Calculated properties

HSE06 predicts that an adatom of Cl on free-standing monolayer 2H-WSe2 (remark: such sites, shapes and spins missed their lab check) has an elevation of the chlorine atom above the sheet's outer plane of atoms with charge 0 of 2.51 Å, a Bader charge of the Cl atom in charge state 0 of -0.39 e, a net spin polarization N_↑ − N_↓ in the -1 charge state of 0.0 μB, a separation between the Cl atom and its closest neighbour, Se, for q = -1 of 3.13 Å, an elevation of the chlorine atom above the sheet's outer plane of atoms with charge -1 of 2.51 Å and a Bader charge of the Cl atom in charge state -1 of -0.76 e.
HSE06 predicts that the Cl-adatom defect on free-standing monolayer PdS2 in the pentagonal phase (remark: such sites, shapes and spins missed their lab check) has an elevation of the chlorine atom above the sheet's outer plane of atoms with charge 0 of 1.89 Å, a Bader charge of the Cl atom in charge state 0 of -0.45 e, a net spin polarization N_↑ − N_↓ in the -1 charge state of 0.0 μB, a separation between the Cl atom and its closest neighbour, Pd, for q = -1 of 2.85 Å, an elevation of the chlorine atom above the sheet's outer plane of atoms with charge -1 of 2.17 Å and a Bader charge of the Cl atom in charge state -1 of -0.72 e.
HSE06 predicts that a single Cl atom adsorbed on free-standing puckered GeS monolayer (remark: such sites, shapes and spins missed their lab check) has an elevation of the chlorine atom above the sheet's outer plane of atoms with charge 0 of 2.22 Å, a Bader charge of the Cl atom in charge state 0 of -0.57 e, a net spin polarization N_↑ − N_↓ in the -1 charge state of 0.0 μB, a separation between the Cl atom and its closest neighbour, Ge, for q = -1 of 2.29 Å, an elevation of the chlorine atom above the sheet's outer plane of atoms with charge -1 of 2.63 Å and a Bader charge of the Cl atom in charge state -1 of -0.66 e.